First-principles data

Crystal	Space group	Case	Theory	Remark	Result	observed
Si-III (110) surface	-	7.1 Å film, hydrogen-capped	DFT-LDA	-	electron affinity 3.72 eV	-
MgMnO3 ilmenite	-	neutral Mn self-interstitial (Mn_{i}), 40-atom cell, from the pure elements	GGA-PBEsol	doubtful	formation enthalpy 1.29 eV	-
WC-type TaN	-	-	DFT-LDA	doubtful: it includes the strain energy of another functional's geometry	enthalpy of formation -1.55 eV per atom	TaN (phase not stated): formation enthalpy = -58.2 kcal/mol (298 K)
cubic Ni2CuZn (110) surface	Fm-3m	8.0 Å film	GGA-PBEsol	-	nearest-neighbor distance averaged over all atoms 2.417 Å; film thickness measured between the outermost atomic centers 6.369 Å; separation of the closest pair of atoms 2.409 Å	-
rhombohedral Mg2CdZn3O6	R3	-	PW91	doubtful: it includes the strain energy of another functional's geometry	enthalpy of formation -1.84 eV per atom	-
orthorhombic Hf3Zr	Imm2	-	GGA-PBE	-	mean Zr–neighbor distance (12 nearest neighbors) 3.179 Å	-
trigonal CdMgSSe (11-20) surface	P3m1	6.3 Å film	MACE-MPA-0 (machine-learned potential)	-	surface energy per unit area 0.39 J/m2	-
orthorhombic PdNiSi2 (010) surface	Pmc21	11.9 Å film	GGA-PBE	-	nearest-neighbor distance averaged over all atoms 2.349 Å; film thickness measured between the outermost atomic centers 10.68 Å; separation of the closest pair of atoms 2.305 Å	-